Simulation summary

At the rSCAN level, ScW [P4/nmm] shows a volume of 20 Å³/atom.
At the HSE06 level, Hf2Ru3Sn [P-3m1, trigonal] shows a volume of 16 Å³/atom.
At the r²SCAN+SOC level, TaNbBi2 [Pmm2] shows a volume of 23 Å³/atom.
At the GGA-PBEsol level, TaW5 [Cmmm] (-3.6% uniaxial strain along [001]) shows a volume of 16 Å³/atom.